Simulation summary

[r²SCAN] La₄HfZr₃O₁₄ (space group R3̄m): volume = 14.3 Å³ per atom
[GGA-PBE] Ge₂Si (space group Pm): calculated widest gap near the Fermi level = 0.348 eV, calculated gap between filled and empty levels = 0.348 eV
[GGA-PBE] ordered Sb₂Se₁.₅Te₁.₅ (space group Pm), two-dimensional structure, 1 layer (remark: doubtful): ionization potential = 5.23 eV
[HSE06@PBE] tetragonal HfO₂(100) surface, 3.6 Å film: calculated band gap = 5.69 eV [lab value: HfO2 (phase not stated): band gap = 6.0 eV (gate dielectric)]
[GGA-PBEsol] Li₁₁Mg (space group P6̄m2), neutral vacant Li site (Va_Li) (site 2 of 6), 48-atom cell: density of states within about 0.4 eV of the Fermi level = 0.461 states/eV per atom
[GGA-PBEsol] hcp Rh (space group P63/mmc), (11-20) surface, 5.5 Å film: density of states within about 0.2 eV of the Fermi level = 2.108 states/eV per atom
[PET-OMAD-S (machine-learned potential)] Janus PtSSe (space group P3m1) (remark: doubtful: it includes the strain energy of another functional's geometry): energy of formation = -0.41 eV per atom
[GGA-PBE] Cs₂CaZnBr₆(110) surface (space group Fm3̄m), 11.8 Å film: mean distance to the nearest neighbour = 2.833 Å, distance between the film's outermost nuclei = 12.57 Å, shortest distance between two atoms = 2.272 Å